DFT results

- indium gallium zinc oxide in No. 10, Li_Zn-F_O pair, Ga and Zn ordered in rows, charge +2, spin 1, on the O site with 3 In and 1 Zn at a mean 2.12 Å, about C1 symmetry, nucleus: Li with 4 O at 1.87 to 2.11 Å and 1 F at 2.04 Å, part of the defect, 1.96 Å from the atom with the most spin: PBEsol on HSE06 geometries ⁷Li isotropic hyperfine coupling constant -1.49 MHz, ⁷Li dipolar hyperfine coupling T (A∥ = a_iso + 2T) 0.92 MHz, CQ(⁷Li) 0.10 MHz, net spin within the atom's Voronoi cell -0.004 electrons
- α-quartz silicon(IV) oxide in No. 154, H_i-Zr_Si pair, charge -1, C1 symmetry, local vibrational mode: the 2nd highest of 4: DFT (r2SCAN) ν_harm 1386 cm-1, harmonic vibrational frequency (72-site supercell, single k-point) 1424 cm-1